Q: What does DFT (PBEsol) give for a neutral Al-on-P antisite (site 2 of 4) in Ga5AlP6 in Pmm2 (24-atom cell) (remark: doubtful)?
A: The total spin magnetic moment of the cell is 0.423 Bohr magnetons and the largest local magnetic moment (spin contribution) is 0.057 Bohr magnetons.

Task: estimate the r2SCAN meta-GGA result for HfPdCu in P4/mmm.
Answer: elastic modulus C33 299.4 GPa, elastic modulus C44 67.96 GPa and ν_VRH 0.335

Task: estimate the PBE0 result for a sulfur substitutional on selenium in SnCdCuAgSe4 in No. 82 (1 out of 20).
Answer: calculated widest band gap in the vicinity of the Fermi level 1.383 eV and calculated E_gap (HOMO-LUMO) 1.383 eV

Task: estimate the HSE03 result for a (110)-oriented surface of Sn4Rh in No. 142 (film thickness 4.4 Å) (remark: doubtful: it includes the strain energy of another functional's geometry).
Answer: surface energy 0.69 J m-2

Task: estimate the HSE06 hybrid DFT result for a (001)-oriented surface of Ni6PdFe2 in No. 12 (film thickness 14.3 Å).
Answer: calculated electronic band gap 0.00 eV

Task: estimate the DFT-LDA result for neutral palladium on the sulfur site in PdPS in No. 198 (pure-element reservoirs, 24-atom supercell) (remark: doubtful: it includes the strain energy of another functional's geometry).
Answer: E_form 1.83 eV

Task: estimate the rigid-ion Morse (force field) result for the (100) surface of MgZn3O4 in I4/mmm (10.6 Å film).
Answer: surface energy 1.03 J m-2

Q: What does r2SCAN meta-GGA give for a (001)-oriented surface of Pd3Pt2Fe4 in No. 12 (film thickness 15.3 Å)?
A: The work function φ is 4.26 eV.